Computed values

Calculations on Sr₂OBr₂ in Ibam with SevenNet-l3i5+D3(BJ) (machine-learned potential) yield a GH of 9.83 GPa, an aggregate Young's modulus Y (VRH) of 26.96 GPa, a highest Γ-point phonon frequency of the simulation cell of 469.8 1/cm, a Hill-averaged Poisson ratio of 0.371, a longitudinal wave velocity of the polycrystalline aggregate of 3.352 km/s and an aggregate shear-wave velocity VS of 1.516 km/s.
With PET-OMat-S+D3(BJ) (machine-learned potential), we obtain for ordered InP₀.₄As₀.₆ in Imm2 a GH of 27.79 GPa, an aggregate Young's modulus Y (VRH) of 71.77 GPa, a Hill-averaged Poisson ratio of 0.291, an estimated Vickers hardness (empirical correlation) of 4.196 GPa, a longitudinal wave velocity of the polycrystalline aggregate of 4.247 km/s and an aggregate shear-wave velocity VS of 2.305 km/s.
Calculations on SrGeF6 in Fm-3m with SevenNet-0 (machine-learned potential) yield a GH of 20.03 GPa, an aggregate Young's modulus Y (VRH) of 53.14 GPa, an elastic stiffness c11 of 129.7 GPa, an elastic stiffness c12 of 11.82 GPa, an elastic stiffness c44 of 7.73 GPa and a Hill-averaged Poisson ratio of 0.327.
Calculations on Ba3Mg3Sb2AsH3 in R3 with PET-MAD-S 1.6 (machine-learned potential) yield a GH of 23.71 GPa, an aggregate Young's modulus Y (VRH) of 57.88 GPa, a highest Γ-point phonon frequency of the simulation cell of 1091 1/cm, an energy of mixing ΔE_mix (reference states: BaMgAsH and BaMgSbH, both in space group P3m1) of 1.437 meV per atom, a Hill-averaged Poisson ratio of 0.221 and a longitudinal wave velocity of the polycrystalline aggregate of 3.837 km/s.
With PET-OMAD-S (machine-learned potential), we obtain for HfTi2C in Cmmm a GH of 82.02 GPa, an aggregate Young's modulus Y (VRH) of 199.8 GPa, a Hill-averaged Poisson ratio of 0.218, a longitudinal wave velocity of the polycrystalline aggregate of 5.401 km/s, an aggregate shear-wave velocity VS of 3.242 km/s and a θD from the mean sound velocity of 430.8 K.
Calculations on AsPTe3 in P2/m with rVV10 yield a GH of 21.95 GPa, an aggregate Young's modulus Y (VRH) of 55.25 GPa, a highest Γ-point phonon frequency of the simulation cell of 240.2 1/cm and a Hill-averaged Poisson ratio of 0.259.
Calculations on Al₂RhRu₂Ti in Cmmm with PET-OMAD-S (machine-learned potential) yield a GH of 105.4 GPa, an aggregate Young's modulus Y (VRH) of 269.4 GPa, a Hill-averaged Poisson ratio of 0.277, a longitudinal wave velocity of the polycrystalline aggregate of 6.395 km/s, an aggregate shear-wave velocity VS of 3.550 km/s and a θD from the mean sound velocity of 494.9 K.
Calculations on Sc₄GeSe₂O in P2/m with MACE-MPA-0 (machine-learned potential) yield a GH of 53.17 GPa, an aggregate Young's modulus Y (VRH) of 131.4 GPa, a Hill-averaged Poisson ratio of 0.236, a longitudinal wave velocity of the polycrystalline aggregate of 5.642 km/s, an aggregate shear-wave velocity VS of 3.317 km/s and a θD from the mean sound velocity of 415.2 K.
With MACE-MPA-0 (machine-learned potential), we obtain for AlFe₂Si in P4/mmm a GH of 129.3 GPa, an aggregate Young's modulus Y (VRH) of 325.7 GPa, an elastic stiffness c11 of 367.4 GPa, an elastic stiffness c12 of 151.5 GPa, an elastic stiffness c13 of 159.6 GPa and an elastic stiffness c33 of 356.1 GPa.
Calculations on Hf3Rh2Cu in P4/mmm with SevenNet-l3i5 (machine-learned potential) (remark: doubtful: it relaxed to a cell whose proportions differ from the given one's by over 8%) yield a GH of 22.96 GPa, an aggregate Young's modulus Y (VRH) of 65.72 GPa, an elastic stiffness c11 of 172.6 GPa, an elastic stiffness c12 of 147.0 GPa, an elastic stiffness c13 of 152.4 GPa and an elastic stiffness c33 of 196.1 GPa.
With PET-OMAD-S (machine-learned potential), we obtain for BiLaRb₂Te₂S₂ in P2/m a GH of 14.61 GPa, an aggregate Young's modulus Y (VRH) of 37.38 GPa, a highest Γ-point phonon frequency of the simulation cell of 187.7 1/cm, a Hill-averaged Poisson ratio of 0.279, a longitudinal wave velocity of the polycrystalline aggregate of 3.075 km/s and an aggregate shear-wave velocity VS of 1.703 km/s.
With PET-OMAD-S (machine-learned potential), we obtain for Hg₄SSe₂Te in C2/m a GH of 21.67 GPa, an aggregate Young's modulus Y (VRH) of 58.51 GPa, a Hill-averaged Poisson ratio of 0.350, a longitudinal wave velocity of the polycrystalline aggregate of 3.069 km/s, an aggregate shear-wave velocity VS of 1.474 km/s and a θD from the mean sound velocity of 172.7 K.
Calculations on PbSnC₂Si₈ in P1 with SevenNet-l3i5 (machine-learned potential) yield a GH of 24.77 GPa, an aggregate Young's modulus Y (VRH) of 67.36 GPa, a highest Γ-point phonon frequency of the simulation cell of 779.5 1/cm, a Hill-averaged Poisson ratio of 0.360, a longitudinal wave velocity of the polycrystalline aggregate of 5.153 km/s and an aggregate shear-wave velocity VS of 2.413 km/s.
Calculations on MnCdS₂ in Pmm2 with MACE-MPA-0 (machine-learned potential) (remark: not the ground state) yield a GH of 12.43 GPa, an aggregate Young's modulus Y (VRH) of 34.30 GPa, a Hill-averaged Poisson ratio of 0.380, a longitudinal wave velocity of the polycrystalline aggregate of 4.014 km/s, an aggregate shear-wave velocity VS of 1.766 km/s and a θD from the mean sound velocity of 205.4 K.
With MACE-MPA-0 (machine-learned potential), we obtain for GaZnTaSi in I4̄m2 a GH of 73.24 GPa, an aggregate Young's modulus Y (VRH) of 186.7 GPa, an elastic stiffness c11 of 243.6 GPa, an elastic stiffness c12 of 167.6 GPa, an elastic stiffness c13 of 62.57 GPa and an elastic stiffness c33 of 204.7 GPa.
With PET-OMat-S (machine-learned potential), we obtain for PdMo₃ in Pm3̄n a GH of 67.79 GPa, an aggregate Young's modulus Y (VRH) of 185.3 GPa, an elastic stiffness c11 of 382.0 GPa, an elastic stiffness c12 of 157.2 GPa, an elastic stiffness c44 of 47.71 GPa and a Hill-averaged Poisson ratio of 0.367.